{"compound": "amorphous InGaZnO₄ quenched at 270 K/ps", "system": "O atom (bonded to 1 Ga and 3 Zn; 3.07 Å from the defect) at an O vacancy (charge 0; the missing O was bonded to 2 In and 2 Zn; nearest metals Zn at 1.7 Å, In at 1.9 Å, In at 2.1 Å, Zn at 2.6 Å and Zn at 3.2 Å)", "method": "HSE06 on r2SCAN geometries", "remark": "such values missed their lab check; a learned potential made the glass", "quadrupole coupling C_Q of ¹⁷O [MHz]": -1.78}
{"compound": "low quartz (silica)", "system": "carbon interstitial, net magnetization 0 μB (q = +2), 1 μB (q = +1)", "method": "DD-r2SCAN", "remark": "the same atoms are lower as another defect; one charge is never the lowest (negative U)", "transition level above valence band (+2/+1) [eV]": 4.65, "transition level below conduction band (+2/+1) [eV]": 5.94}